Calculated properties

ordered Hf0.25Zr0.25Ti0.5O2 (C2/m), uniaxially strained by -0.75% along [001] by GGA-PBE => ΔE vs. the undeformed cell 0.319 meV atom⁻¹, uniaxial stress (+ tensile, − compressive) -1.073 GPa